Simulation summary

According to PBE+D3, a neutral Ge vacancy in CaGaGe (P63/mmc) (36-atom cell, from the pure elements) (remark: doubtful: it includes the strain energy of another functional's geometry) has a formation energy E_f of 1.54 eV.
According to PET-OMat-S (machine-learned potential), neutral Te on the Ti site in TiWS2Te2 (P-6m2) (24 atoms per supercell, pure elements as reference) (remark: doubtful: it includes the strain energy of another functional's geometry) has a formation energy E_f of 2.54 eV.
According to SCAN, a neutral Sn vacancy defect (site 2 of 2) in SnGe2 (P3m1) (24-atom supercell, Ge-rich conditions) (remark: doubtful: it includes the strain energy of another functional's geometry) has a formation energy E_f of 3.16 eV.
According to TPSS, a neutral Mg vacancy defect in ordered Mg0.5Zn0.5F2 (Cmmm) (biaxial ε∥ = -2% on (001) ≡ {001}_tet, 24 atoms/cell, μi from the pure elements) (remark: doubtful: it includes the strain energy of another functional's geometry) has a formation energy E_f of 11.96 eV.
At the DFT (PBEsol) level, neutral Ga on the Al site (site 2 of 4) in Al4Ga3P7 (R3m) (42 atoms per supercell, pure elements as reference) shows a formation energy E_f of 0.34 eV.
According to PBE+D4, neutral Au on the Na site in Au2Na (I4_1/amd) (biaxially strained by -0.5% in the (001) plane, supercell of 24 atoms, sodium-rich) (remark: doubtful: it includes the strain energy of another functional's geometry) has a formation energy E_f of 1.52 eV.
At the DFT (LDA) level, a neutral S vacancy in SnPtSSe3 (P3m1) (24-atom cell, from the pure elements) (remark: doubtful: it includes the strain energy of another functional's geometry) shows a formation energy E_f of 1.72 eV.
According to MACE-MPA-0 (machine-learned potential), the neutral Li interstitial in AlScY2O6 (P-6m2) (30 atoms per supercell, pure elements as reference) has a formation energy E_f of 0.63 eV.
According to AM05, a neutral C vacancy defect (site 7 of 7) in Sn2Si6C7Ge (P3m1) (48 atoms per supercell, pure elements as reference) (remark: doubtful: it includes the strain energy of another functional's geometry) has a formation energy E_f of 3.65 eV.
According to DFT (PBE), a neutral Te vacancy defect (site 3 of 5) in Ga7Te10 (R32) (34-atom supercell, Te-rich conditions) has a formation energy E_f of 1.49 eV.
According to MACE-MPA-0 (machine-learned potential), a neutral Mo vacancy defect (site 1 of 2) in delta-MoN (P6_3mc) (32-atom supercell, Mo-rich conditions) has a formation energy E_f of 0.97 eV.
At the DFT (r2SCAN) level, neutral Sn on the Se site (next to 4 Pb and 2 Sn) in Pb3SnSe4 (Pm-3m) (32 atoms per supercell, pure elements as reference) shows a formation energy E_f of 2.55 eV.